| Crystal | System | Method | Remark | Energy change on adsorption of the intact molecule (negative if bound) [eV] |
|---|---|---|---|---|
| amorphous SiO2 with 4.1 OH per nm² | (1-ethyl-1,4-cyclohexadiene)(ethylbenzene)ruthenium adsorbed on a full inhibitor layer of (dimethylamino)trimethylsilane (bound by SiMe3(NMe2) + H* → SiC3H9* + C2H7N; 2.8 per nm²), less one molecule per cell,, 1.45 nm² cell | r2SCAN+rVV10 | not checked against measurements; one patch of a glass that a learned potential made; the slab has a lower form | -0.86 |
| Si(100)-(2×1), with one H on each dimer atom, carrying the product of Si-H* + RuCpEt(CO)2 → Si-RuEt(CO)2* + CpH | H2 adsorbed, 1.18 nm² cell | r2SCAN+rVV10 | not checked against measurements; includes a rearrangement of the surface | -0.81 |
| Ru (0001), bare | MoO2Cl2 adsorbed on a full inhibitor layer of butanethiol (bound by BuSH → C4H9S* + ½ H2; 5.7 per nm²), slab cell with a surface area of 1.57 nm² | r2SCAN+rVV10 | not checked against measurements; it binds more strongly between the inhibitors | -0.64 |
| amorphous Si3N4 surface with 4.3 NH2 nm⁻² and 4.3 NH nm⁻² | dicarbonyl(methylcyclopentadienyl)(nitrosyl)molybdenum adsorbed on a full inhibitor layer of acetylacetone (enol) (bound by Hacac + NH2* → C5H7O2* + NH3; 3.4 per nm²), slab cell with a surface area of 1.16 nm² | optB88-vdW//r2SCAN+rVV10 | not checked against measurements; one patch of a glass that a learned potential made; the slab has a lower form | -0.82 |
| Co (0001), bare | bis(cyclopentadienyl)cobalt adsorbed on a full inhibitor layer of (dimethylamino)trimethylsilane (bound by SiMe3(NMe2) → SiC5H14N* + ½ H2; 2.0 per nm²), less one molecule per cell,, slab cell with a surface area of 1.47 nm² | rev-vdW-DF2//r2SCAN+rVV10 | not checked against measurements | -1.14 |
| non-crystalline Al2O3 with an areal fluorine density of 7.2 atoms nm⁻² | MoF6 adsorbed, slab cell with a surface area of 1.11 nm² | ωB97M-V//r2SCAN+rVV10 | not checked against measurements; a lower, reacted state exists; includes a rearrangement of the surface; one patch of a glass that a learned potential made; the slab has a lower form | -2.10 |
| bare W(110) | tetrakis(tert-butoxo)hafnium adsorbed on a full inhibitor layer of butylphosphonic acid (bound by BuPO3H2 → PC4H10O3* + ½ H2; 5.4 per nm²), 1.48 nm² cell | rev-vdW-DF2//r2SCAN+rVV10 | not checked against measurements | -0.73 |
| bare TiN(100) | WF6 adsorbed on a full inhibitor layer of aniline (bound by aniline → C6H6N* + ½ H2; 4.5 per nm²), less one molecule per cell,, 1.78 nm² cell | optB88-vdW//r2SCAN+rVV10 | not checked against measurements; it binds more strongly between the inhibitors; the adsorbed precursor is ionized, so this holds only at about one per cell | -0.81 |
| a-HfO2 slab with 6.7 surface OH per nm² | tetrakis(tert-butoxo)hafnium adsorbed on a full inhibitor layer of butylphosphonic acid (bound by BuPO3H2 + OH* → PC4H10O3* + H2O; 3.3 per nm²), slab cell with a surface area of 1.19 nm² | HSE06-D3(BJ)//r2SCAN+rVV10 | not checked against measurements; crowded by its periodic images; one patch of a glass that a learned potential made | -1.01 |
| Cu (111), bare | bis(cyclopentadienyl)ruthenium adsorbed on a full inhibitor layer of butylphosphonic acid (bound by BuPO3H2 → PC4H10O3* + ½ H2; 5.4 per nm²), slab cell with a surface area of 1.48 nm² | rev-vdW-DF2//r2SCAN+rVV10 | not checked against measurements | -0.39 |
| hydroxylated (-111) surface of monoclinic ZrO2, with 4.5 bridging OH groups per nm² | HfCl4 adsorbed on a full inhibitor layer of aniline (bound by aniline + OH* → C6H6N* + H2O; 2.3 per nm²), less one molecule per cell,, slab cell with a surface area of 1.33 nm² | HSE06-D3(BJ)//r2SCAN+rVV10 | not checked against measurements; includes a rearrangement of the surface | -3.28 |
| Cu2O(100) with 5.6 bridging OH/nm² (model of native copper oxide) | TiCl4 adsorbed, slab cell with a surface area of 1.43 nm² | HSE06-D3(BJ)//r2SCAN+rVV10 | not checked against measurements; includes a rearrangement of the surface | -1.24 |
| amorphous TiO2 with an OH density of 4.1 per nm², holding the product of O-H* + MoOF4 → O-MoOF3* + HF | H2 adsorbed, slab cell with a surface area of 1.46 nm² | optB88-vdW//r2SCAN+rVV10 | not checked against measurements; one patch of a glass that a learned potential made; the reference surface relaxed to a lower form | -0.13 |
| clean (001) surface of C54-type TiSi2 | (1,3-cyclohexadiene)(p-cymene)ruthenium adsorbed, slab cell with a surface area of 1.57 nm² | rev-vdW-DF2//r2SCAN+rVV10 | not checked against measurements; the adsorbed molecule has a nearly broken bond; the slab has a lower form | -2.87 |